When AlS2 (aluminum sulfide) (space group P-4m2) is calculated with optB86b-vdW, the mass per unit volume is 2.23 g/cm^3, the decomposition energy ΔE_d (compound minus competing phases) is 302 meV/atom and the D(E_F) is 0.41 per eV per atom.

When CdSn2As2 (space group R-3m) is calculated with r2SCAN+rVV10, the mass per unit volume is 6.85 g/cm^3, the decomposition energy ΔE_d (compound minus competing phases) is 40 meV/atom, the cohesive energy is 2.98 eV per atom and the D(E_F) is 0.26 per eV per atom.

When Hf5PbSnB8 (space group P3m1) is calculated with r2SCAN, the mass per unit volume is 11.37 g/cm^3, the decomposition energy ΔE_d (compound minus competing phases) is 60 meV/atom, the cohesive energy is 6.68 eV per atom and the D(E_F) is 0.18 per eV per atom.

We ran r2SCAN+rVV10 on Li6Bi7Te14 (lithium bismuth telluride) (space group P2/m) and found that its mass per unit volume is 6.75 g/cm^3, its decomposition energy ΔE_d (compound minus competing phases) is 21 meV/atom and its cohesive energy is 2.86 eV per atom.